compound	case	method	remark	adsorption energy ΔE_ads (exothermic negative) [eV]	adsorption energy penalty vs. the clean surface (positive = weaker binding) [eV]
Ru(Me-amd)2(CO)2 adsorbed on Ru(10-15) precovered with 11.8 H per nm²	1.69 nm² cell, Me-amd: N,N'-dimethylacetamidinate	rev-vdW-DF2	this method missed its lab check on clean surfaces; an adsorbed state may be short-lived	-4.27	1.40